Computed values

crystal	symmetry	theory	result
Zr2IrNi3	R-3m	HSE06	lowest optical phonon at the zone centre (negative if imaginary) 50.33 cm⁻¹
CoV	Pm-3m	vdW-DF2	volume 13 Å³/atom
rhombohedral In2Ga5P3Bi4	R3m	r2SCAN	density of states within about 0.4 eV of the Fermi level 0.069 states/eV per atom
tetragonal ZnRb2H4	I4/mmm	G0W0+BSE	refractive index at 589 nm with excitons 2.122